First-principles data

DFT-HSE06 predicts that Al on the Ge site in K2MnGeF6 (R-3, #148) (1 out of 4) has a calculated widest DOS gap near the Fermi level EF of 3.319 eV and a max. atomic spin moment ms of 4.624 μ_B. N12 gives a neutral Th vacancy in ThS2 (Fm-3m) (48-atom cell) (remark: doubtful: the moment doesn't fit the electron count, so bands are partly filled on this k-mesh) a calculated widest DOS gap near the Fermi level EF of 2.131 eV and a calculated HOMO-LUMO energy gap ΔEHL of 0.000 eV. DFT-HSE06 gives Fe on the Mo site (next to 4 Se and 2 Te) in TaMoSe3Te (Pmm2, #25) (12.5% Fe doping) (remark: doubtful: the cells may be in different spin or electronic states, so their differences needn't come from the stated change) a density of states within about 0.4 eV of the Fermi energy of 0.200 states/eV per atom. DFT-r2SCAN predicts that a neutral P vacancy (site 6 of 8) in ordered In0.125Ga0.75Al0.125P (P1, #1) (32-atom supercell, elemental reference states) has a ΔEf of 2.24 eV. DFT-r2SCAN gives TaCo2In (Fm-3m, #225) a magnetic moment of 0.50 μB/atom. r²SCAN+SOC predicts that the (110) surface of Ir4Rh (I4/m) (12.8 Å film) has an E_vac − EF of 5.05 eV. DFT (LDA) gives a (110) slab of Pd3In2Sb (Cmcm, #63) (12.2 Å thick film) an E_vac − EF of 4.57 eV. DFT-r2SCAN predicts that Pd2AuCu3 (P4/mmm) has a formation energy of -0.13 eV per atom.